Relaxed structures from a DFT study of these cases:
- the reaction La* + CH3COOH(g) → La(CH3COO)* + H* (on O) at a top La atom (originally bonded to 6 O) on bare hexagonal La2O3(0001)
- a top La atom (originally bonded to 6 O) carrying 1 CH3COO (the surface has 1 H on its O atoms) on bare hexagonal La2O3(0001)

They can include metastable forms and reference structures, such as a clean host or a free molecule. Learned potentials proposed many of the starting structures, and made any amorphous part.

A slab (C2H4La36O56), relaxed in r2SCAN+rVV10 with the first 45 atoms held:
98
Lattice="11.7859 0 0 -5.893 10.2069 0 0 0 30" pbc="T T F"
O 1.963 1.134 6
O 5.891 1.134 6
O 9.82 1.134 6
O -0.001 4.536 6
O 3.927 4.536 6
O 7.856 4.536 6
O -1.966 7.938 6
O 1.963 7.938 6
O 5.891 7.938 6
La -0.001 2.267 6.603
La 3.928 2.267 6.603
La 7.856 2.267 6.603
La -1.965 5.67 6.603
La 1.963 5.67 6.603
La 5.892 5.67 6.603
La -3.93 9.072 6.603
La -0.001 9.072 6.603
La 3.928 9.072 6.603
O 3.926 0 8.106
O 7.855 0 8.106
O 11.784 0 8.106
O 1.962 3.402 8.106
O 5.891 3.402 8.106
O 9.819 3.402 8.106
O -0.002 6.805 8.106
O 3.926 6.805 8.106
O 7.855 6.805 8.106
La 1.96 1.131 9.585
La 5.888 1.131 9.585
La 9.817 1.131 9.585
La -0.005 4.533 9.585
La 3.924 4.533 9.585
La 7.853 4.533 9.585
La -1.969 7.936 9.585
La 1.96 7.936 9.585
La 5.888 7.936 9.585
O -0.004 2.265 10.241
O 3.924 2.265 10.241
O 7.853 2.265 10.241
O -1.968 5.668 10.241
O 1.96 5.668 10.241
O 5.889 5.668 10.241
O -3.933 9.07 10.241
O -0.004 9.07 10.241
O 3.924 9.07 10.241
O 1.967 1.071 11.963
O 5.91 1.148 12.022
O 5.909 7.946 11.995
O -2.001 7.96 11.972
O 9.782 1.14 12.056
O 3.931 4.55 12.105
O 7.842 4.528 12.067
O 0.013 4.553 12.098
O 1.967 7.908 12.074
La 0.034 2.236 12.698
La 3.894 2.238 12.684
La 7.84 2.264 12.67
La -1.971 5.718 12.678
La 1.969 5.662 12.746
La 5.895 5.714 12.699
La -3.937 9.062 12.678
La -0.019 9.067 12.698
La 3.941 9.064 12.693
O 1.975 2.963 14.101
O 11.732 0.036 14.189
O -3.863 6.84 14.158
O -0.298 7.05 14.214
O 4.129 7.007 14.185
O 5.856 3.339 14.252
O -1.908 3.447 14.256
O 1.842 10.11 14.284
O -1.846 10.203 14.258
O 1.925 5.544 15.211
La 9.838 1.142 15.712
La 1.961 1.186 15.74
La 5.881 1.222 15.666
La -0.133 4.534 15.689
La 4.013 4.532 15.692
La 7.869 4.523 15.655
La -2.046 7.902 15.684
La 2.061 7.882 15.692
La 5.856 7.961 15.74
O 5.958 5.666 16.224
O 7.862 2.268 16.287
O -3.956 9.091 16.275
O 3.905 9.118 16.349
O -0.022 2.313 16.405
O 3.949 2.317 16.402
O -2.038 5.669 16.358
O -0.007 9.131 16.709
O 3.17 6.124 17.615
H 0.074 8.861 17.631
O 0.99 6.553 17.7
C 2.015 5.921 18.094
H 1.529 3.91 18.598
C 1.832 4.828 19.117
H 2.763 4.621 19.641
H 1.036 5.082 19.814

A slab (C2H4La36O56), relaxed in r2SCAN+rVV10 with the first 45 atoms held:
98
Lattice="11.7859 0 0 -5.893 10.2069 0 0 0 30" pbc="T T F"
O 1.963 1.134 6
O 5.891 1.134 6
O 9.82 1.134 6
O -0.001 4.536 6
O 3.927 4.536 6
O 7.856 4.536 6
O -1.966 7.938 6
O 1.963 7.938 6
O 5.891 7.938 6
La -0.001 2.267 6.603
La 3.928 2.267 6.603
La 7.856 2.267 6.603
La -1.965 5.67 6.603
La 1.963 5.67 6.603
La 5.892 5.67 6.603
La -3.93 9.072 6.603
La -0.001 9.072 6.603
La 3.928 9.072 6.603
O 3.926 0 8.106
O 7.855 0 8.106
O 11.784 0 8.106
O 1.962 3.402 8.106
O 5.891 3.402 8.106
O 9.819 3.402 8.106
O -0.002 6.805 8.106
O 3.926 6.805 8.106
O 7.855 6.805 8.106
La 1.96 1.131 9.585
La 5.888 1.131 9.585
La 9.817 1.131 9.585
La -0.005 4.533 9.585
La 3.924 4.533 9.585
La 7.853 4.533 9.585
La -1.969 7.936 9.585
La 1.96 7.936 9.585
La 5.888 7.936 9.585
O -0.004 2.265 10.241
O 3.924 2.265 10.241
O 7.853 2.265 10.241
O -1.968 5.668 10.241
O 1.96 5.668 10.241
O 5.889 5.668 10.241
O -3.933 9.07 10.241
O -0.004 9.07 10.241
O 3.924 9.07 10.241
O 1.95 1.084 11.971
O 5.911 1.149 12.047
O 7.864 4.51 12.033
O -2.005 7.962 11.986
O 5.909 7.977 11.983
O 9.82 1.141 12.051
O -0.002 4.53 12.095
O 3.904 4.541 12.089
O 1.966 7.912 12.102
La 0.038 2.243 12.696
La 3.892 2.231 12.673
La 7.863 2.252 12.672
La -1.979 5.711 12.684
La 1.947 5.654 12.739
La 5.906 5.707 12.676
La -3.932 9.07 12.68
La -0.025 9.063 12.726
La 3.935 9.066 12.703
O 2.022 3.03 14.109
O 3.973 0.038 14.188
O 7.858 0.019 14.207
O 7.77 6.741 14.225
O 4.305 6.897 14.234
O -0.344 6.96 14.171
O 5.856 10.185 14.212
O -1.982 3.472 14.277
O 5.865 3.56 14.299
O 1.933 5.601 15.182
La 3.945 4.499 15.584
La 7.914 4.506 15.648
La 5.893 1.129 15.709
La 9.807 1.143 15.699
La 1.975 1.183 15.72
La -0.122 4.56 15.703
La 5.88 8.048 15.683
La -1.938 7.945 15.76
La 1.971 7.914 15.836
O -0.021 2.316 16.332
O 7.853 2.274 16.306
O -3.919 9.107 16.274
O 3.941 2.325 16.375
O -2.03 5.665 16.374
O 0.035 9.116 16.352
O 3.906 9.122 16.35
O 5.952 5.673 16.712
H 5.643 5.714 17.624
O 3.19 6.051 17.639
O 0.969 6.192 17.699
C 2.06 5.696 18.101
H 2.59 3.735 18.783
C 2.036 4.606 19.145
H 1.018 4.322 19.404
H 2.554 4.959 20.038
